Computed values

Compound, Symmetry, Functional, Result, experiment
Gd(SeO₃)Br, "Pnma, No. 62", r2SCAN shifted to the HSE06 gap, static index of refraction (electronic only) 1.83; high-frequency dielectric constant 3.35; RI at 589 nm 1.86; long-wavelength birefringence 0.089; birefringence at a wavelength of 589 nm 0.096; Abbe value 39, -
Dy₃NiGaS₇, "P6₃, No. 173", r2SCAN shifted to the HSE06 gap, static index of refraction (electronic only) 2.50; high-frequency dielectric constant 6.25; RI at 589 nm 2.63; long-wavelength birefringence 0.046; birefringence at a wavelength of 589 nm 0.075; Abbe value 13, -
tellurium trioxide (TeO₃), "Pna2₁, No. 33", r2SCAN shifted to the HSE06 gap, static index of refraction (electronic only) 2.02; high-frequency dielectric constant 4.08; RI at 589 nm 2.09; long-wavelength birefringence 0.061; birefringence at a wavelength of 589 nm 0.061; Abbe value 19, -
LiVF₄, "P2₁/c, No. 14", r2SCAN+U shifted to the HSE06 gap, static index of refraction (electronic only) 1.54; high-frequency dielectric constant 2.36; RI at 589 nm 1.55; long-wavelength birefringence 0.053; birefringence at a wavelength of 589 nm 0.049; Abbe value 39, -
Rb₂Rh(IO₃)₆, "R-3, No. 148", r2SCAN shifted to the HSE06 gap, static index of refraction (electronic only) 2.08; high-frequency dielectric constant 4.33; RI at 589 nm 2.18; long-wavelength birefringence 0.018; birefringence at a wavelength of 589 nm 0.007; absorption threshold for vertical transitions at α = 1 μm⁻¹ 1.75 eV, -
Na2LaBiTe4, P2/m, r2SCAN shifted to the HSE06 gap+SOC, static index of refraction (electronic only) 3.16; high-frequency dielectric constant 9.99; RI at 589 nm 4.32; long-wavelength birefringence 0.322; birefringence at a wavelength of 589 nm 0.837; absorption threshold for vertical transitions at α = 1 μm⁻¹ 1.56 eV, -
monoclinic Li₆PS₅I, -, r2SCAN shifted to the HSE06 gap, static index of refraction (electronic only) 1.98; high-frequency dielectric constant 3.94; RI at 589 nm 2.04; long-wavelength birefringence 0.013; birefringence at a wavelength of 589 nm 0.015; Abbe value 25, -
potassium tetraselenotungstate (K₂WSe₄), "Pnma, No. 62", r2SCAN+rVV10 shifted to the HSE06 gap, static index of refraction (electronic only) 2.47; high-frequency dielectric constant 6.09; RI at 589 nm 3.09; long-wavelength birefringence 0.093; birefringence at a wavelength of 589 nm 0.437; absorption threshold for vertical transitions at α = 1 μm⁻¹ 2.04 eV, -
BiInSnBr₆, "P-31c, No. 163", r2SCAN+rVV10 shifted to the HSE06 gap, static index of refraction (electronic only) 2.30; high-frequency dielectric constant 5.27; RI at 589 nm 2.55; long-wavelength birefringence 0.005; birefringence at a wavelength of 589 nm 0.126; absorption threshold for vertical transitions at α = 1 μm⁻¹ 2.19 eV, -
strontium titanate (SrTiO₃), "P6₃/mmc, No. 194", r2SCAN shifted to the HSE06 gap, static index of refraction (electronic only) 2.17; high-frequency dielectric constant 4.71; RI at 589 nm 2.25; long-wavelength birefringence 0.019; birefringence at a wavelength of 589 nm 0.020; Abbe value 20, "SrTiO3 (Pm-3m): refractive index 2.409 (single crystal, at 589 nm, Verneuil boule); SrTiO3 (perovskite, Pm-3m): electronic permittivity 5.2; SrTiO3 (phase not stated): size of the birefringence 0.001 (single crystal, 99% 18O-substituted, ferroelectric, approximate low-temperature maximum, zero field, rotating analyzer)"
Hf(SO₄)₂·4H₂O, "Fddd, No. 70", r2SCAN+rVV10 shifted to the HSE06 gap, static index of refraction (electronic only) 1.65; high-frequency dielectric constant 2.71; RI at 589 nm 1.66; long-wavelength birefringence 0.041; birefringence at a wavelength of 589 nm 0.042; Abbe value 73, -
HoYCu₂O₄, "P-3m1, No. 164", r2SCAN shifted to the HSE06 gap, static index of refraction (electronic only) 2.06; high-frequency dielectric constant 4.24; RI at 589 nm 2.14; long-wavelength birefringence 0.146; birefringence at a wavelength of 589 nm 0.187; Abbe value 17, -
CuScHfS4, Imma, r2SCAN shifted to the HSE06 gap, static index of refraction (electronic only) 2.97; high-frequency dielectric constant 8.84; RI at 589 nm 3.28; long-wavelength birefringence 0.055; birefringence at a wavelength of 589 nm 0.035; absorption threshold for vertical transitions at α = 1 μm⁻¹ 0.95 eV, -
C₁₉H₁₃ClN₂, "P-1, No. 2", r2SCAN+rVV10 shifted to the HSE06 gap, static index of refraction (electronic only) 1.92; high-frequency dielectric constant 3.68; RI at 589 nm 2.02; long-wavelength birefringence 0.590; birefringence at a wavelength of 589 nm 0.718; Abbe value 11, -
ZnMnTa2O8, C2, r2SCAN+U shifted to the HSE06 gap, static index of refraction (electronic only) 2.27; high-frequency dielectric constant 5.17; RI at 589 nm 2.37; long-wavelength birefringence 0.084; birefringence at a wavelength of 589 nm 0.101; Abbe value 16, -
BaFe₃(PO₄)₃, "Imma, No. 74", r2SCAN+U shifted to the HSE06 gap, static index of refraction (electronic only) 1.79; high-frequency dielectric constant 3.20; RI at 589 nm 1.86; long-wavelength birefringence 0.048; birefringence at a wavelength of 589 nm 0.105; absorption threshold for vertical transitions at α = 1 μm⁻¹ 2.61 eV, -